HSE06 gives Cu2CdTiSTe3 in #8 a calculated smallest direct gap of 1.308 eV and a direction-averaged hole mass mh (harmonic mean) of 0.446 m₀.

LC-ωPBE gives CsRbK2Cd4As4 in #12 (+1.2% [001] uniaxial strain) a calculated smallest direct gap of 5.305 eV.

PBEsol gives Ca4TeSF4 in #12 a calculated smallest direct gap of 2.178 eV.

HSE06 gives GeSiC2 in #160 (at p = 20 GPa) a calculated smallest direct gap of 2.891 eV.